DFT results

Pb₂Sr₂Sb₂O (I4mm) | SevenNet-0 (machine-learned potential) | ΔHf: -0.95 eV/atom
In₆OsFe (Pmn2₁) | PBEsol | ΔHf: 0.01 eV/atom
Fe10Si (C2/m), (100) surface, 14.9 Å film | HSE06 (remark: doubtful: it includes the strain energy of another functional's geometry) | E_surf: 2.05 J/m^2
CoZrGe (P4/nmm), (100)-oriented surface, 7.6 Å slab | r2SCAN | mean NN distance: 2.436 Å | separation of the film's two opposite outermost atomic planes: 6.108 Å | minimum distance between any two atoms: 2.333 Å
AlB₃N₄ (R3m), (11-20)-oriented surface, 5.4 Å slab | PBEsol | VBM depth below vacuum: 5.48 eV
RuTa₂ (Cmcm), neutral Ru-on-Ta antisite (next to 6 Ru and 8 Ta), Ru-rich case, periodic cell with 36 atoms | HSE06 (remark: doubtful: it includes the strain energy of another functional's geometry) | E_f: 0.13 eV
AlCu₂Ta (P4mm), (110)-oriented surface, 6.0 Å slab | WC | calculated E_gap: 0.00 eV
FeRu₅Sc₆ (C2/m), substitutional Ni impurity at the Ru site (site 1 of 3), 1 of 10 replaced | HSE12s | average DOS within approximately ±0.4 eV of the Fermi level: 0.441 states/eV per atom | spin polarisation in the vicinity of the Fermi level: -14.10 % | net μ_spin per cell: 5.156 Bohr magnetons | maximum spin magnetic moment on a single atom: 3.374 Bohr magnetons